Al5Ga [C2] | DFT-r2SCAN | E_f 0.19 eV atom⁻¹
Al4As2NP [R3m] | DFT-PBEsol | V/N 18.9 Å^3/atom